First-principles data

formula & symmetry & system & functional & electronic DOS in a window of about ±0.4 eV centered on the Fermi energy [states/eV per atom] & spin polarization ratio near the Fermi energy [%] & maximum site-projected spin moment [μ_B] \\
\hline
V6O7F5 & Amm2 & Amm2 order with 43% unlike pairs & r2SCAN & 0.325 & 99.99 & 1.692 \\